Calculated properties

| compound | symmetry | system | functional | result |
|---|---|---|---|---|
| ZrAuGa | Pnma, #62 | Si-on-Ga substitution (Si$_{\mathrm{Ga}}$), 1/8 substitution | GGA-PBEsol | DOS near E$_{F}$ (about ±0.4 eV) 0.427 states/eV per atom |
| V2TiMoO8 | No. 71 | point defect N_{O} (next to 1 Mo, 1 Ti and 1 V), substituted fraction x = 1/24 | HSE06 hybrid DFT | DOS near E$_{F}$ (about ±0.4 eV) 0.073 states/eV per atom; spin polarization around the Fermi energy 99.90 %; net μ$_{spin}$ per cell 11 μB; largest on-site spin moment 1.503 μB |
| HfTaNb$_{4}$N$_{6}$ | P-6m2, #187 | C-on-N substitution (C$_{\mathrm{N}}$) (next to 3 Nb and 3 Ta), 1/24 substitution | MS-B86bl | DOS near E$_{F}$ (about ±0.4 eV) 0.261 states/eV per atom |
| Ag$_{4}$Cu | I4/mmm, #139 | Zn-on-Ag substitution (Zn$_{\mathrm{Ag}}$) (next to 8 Ag and 4 Cu), 1/20 substitution | r²SCAN+SOC | DOS near E$_{F}$ (about ±0.4 eV) 0.247 states/eV per atom |
| MgZr$_{2}$Pd$_{9}$ | P4/mmm, #123 | neutral antisite Zr on the Pd sublattice (Zr$_{\mathrm{Pd}}$) (site 3 of 4), supercell size: 24 atoms | GGA-PBEsol | DOS near E$_{F}$ (about ±0.4 eV) 0.450 states/eV per atom |
| Y$_{2}$Cu$_{3}$Si | Fmmm, #69 | - | TASK | DOS near E$_{F}$ (about ±0.4 eV) 0.509 states/eV per atom |
| In$_{6}$Al$_{2}$N$_{5}$P$_{3}$ | Cm, #8 | - | HISS | DOS near E$_{F}$ (about ±0.4 eV) 0.009 states/eV per atom |
| Sc$_{3}$Zr$_{3}$MnBiSb | P-6, #174 | - | TM | DOS near E$_{F}$ (about ±0.4 eV) 0.967 states/eV per atom; spin polarization around the Fermi energy 22.46 %; largest on-site spin moment 2.177 μB |
| SrAl$_{3}$Si | I4mm, #107 | neutral missing Al atom (v$_{\mathrm{Al}}$) (4-fold site), supercell size: 45 atoms | MGGAC | DOS near E$_{F}$ (about ±0.4 eV) 0.285 states/eV per atom |
| Pt2Ni3Sn4 | P3m1 | - | r²SCAN+rVV10 | DOS near E$_{F}$ (about ±0.4 eV) 0.418 states/eV per atom |
| Sr$_{5}$Ag$_{2}$In | Fmmm, #69 | neutral missing Sr atom (v$_{\mathrm{Sr}}$) (4-fold site), supercell size: 32 atoms | HSE06 hybrid DFT | DOS near E$_{F}$ (about ±0.4 eV) 0.603 states/eV per atom |
| ordered LaAs$_{0.8}$Sb$_{0.2}$ | Immm, #71 | Ge-on-As substitution (Ge$_{\mathrm{As}}$) (site 1 of 2), 1/12 substitution | r²SCAN+SOC | DOS near E$_{F}$ (about ±0.4 eV) 0.314 states/eV per atom |
| Zr$_{8}$ZnO$_{9}$ | P1, #1 | mid pair | GGA-PBEsol | DOS near E$_{F}$ (about ±0.4 eV) 0.281 states/eV per atom |
| L12 TiPd$_{3}$ | - | As-on-Pd substitution (As$_{\mathrm{Pd}}$), 1/24 substitution | N12 | DOS near E$_{F}$ (about ±0.4 eV) 1.007 states/eV per atom |
| RuWNiCuAl$_{4}$ | Fmm2, #42 | - | HISS+SOC | DOS near E$_{F}$ (about ±0.4 eV) 0.232 states/eV per atom |
| Ti$_{10}$Si$_{7}$ | P-31m, #162 | As-on-Si substitution (As$_{\mathrm{Si}}$) (12-fold site), 1/14 substitution | MS-B86bl | DOS near E$_{F}$ (about ±0.4 eV) 0.658 states/eV per atom |
| Sr$_{2}$BiF$_{2}$ | I4/mmm, #139 | neutral missing Bi atom (v$_{\mathrm{Bi}}$), supercell size: 25 atoms | r²SCAN+D4+SOC | DOS near E$_{F}$ (about ±0.4 eV) 0.198 states/eV per atom |
| RbO$_{8}$ | P4/mmm, #123 | - | r²SCAN+D4 | DOS near E$_{F}$ (about ±0.4 eV) 0.402 states/eV per atom |
| CaMgAg$_{4}$Au | I-4m2, #119 | - | HSE06 hybrid DFT | DOS near E$_{F}$ (about ±0.4 eV) 0.331 states/eV per atom; mixing enthalpy with respect to I-4m2 CaMgAg$_{5}$ and I-4m2 CaMgAu$_{5}$ -0.433 meV per atom |
| Hf$_{2}$NbAl | P4/mmm, #123 | neutral missing Hf atom (v$_{\mathrm{Hf}}$), supercell size: 32 atoms | r²SCAN+SOC | DOS near E$_{F}$ (about ±0.4 eV) 0.946 states/eV per atom |
| FePd2Au | P4/mmm | - | AM05 | DOS near E$_{F}$ (about ±0.4 eV) 0.712 states/eV per atom; spin polarization around the Fermi energy -53.17 %; largest on-site spin moment 3.014 μB |
| Sc2Pt11AuIn2 | I4/mmm | - | AM05 | DOS near E$_{F}$ (about ±0.4 eV) 0.557 states/eV per atom |
| Hf$_{2}$Ga$_{2}$Al | Fdd2, #43 | neutral antisite Ga on the Al sublattice (Ga$_{\mathrm{Al}}$), supercell size: 30 atoms | r²SCAN+rVV10 | DOS near E$_{F}$ (about ±0.4 eV) 0.446 states/eV per atom |
| Mg$_{2}$Pd | I4$_{1}$/amd, #141 | - | optB88-vdW | DOS near E$_{F}$ (about ±0.4 eV) 0.377 states/eV per atom |